Computed values

Compound; Space group; System; Method; Result; experiment
Ge3N4; I-43d; -; r²SCAN; formation energy -0.11 eV per atom; Ge3N4 (phase not stated): formation enthalpy = -15.1 kcal/mol (298 K)
Cs8CrO5(N3)3F; P1; -; r²SCAN+rVV10; volume 23.5 Å³ per atom; -
Ti4Cr2Ge5(100); Ibam; -; r²SCAN; surface energy 1.54 J/m²; -
BaNiTe3; P21/c; -; r²SCAN; net magnetic moment 0.00 μB per atom; -
rock-salt SrO; Fm-3m; -; DD-r²SCANH with spin-orbit coupling; excess of the least direct gap over the band gap by DD-r2SCANH 0.08 eV; -
SiAs9; C2/m; -; DD-r²SCANH with spin-orbit coupling; calculated band gap 2.64 eV; -
PtIr2O6; Pnnm; -; r²SCAN; "density 11.65 g/cm³; energy above competing phases 16 meV/atom; cohesive energy 4.93 eV/atom; states at Fermi level 0.43 per eV per atom"; -
Fe3Co4Ga; Im-3m; double counting: fixed, bands: r2scan, kelvin: 600; r²SCAN+DMFT at 600 K with a fixed double counting; "magnetic ions' share of the states at the poorer edge of the gap by DMFT, taken as 0 if there is no gap or a wide band sets it 0.00 %; mean lasting moment of the Fe atoms by DMFT 2.46 μB"; -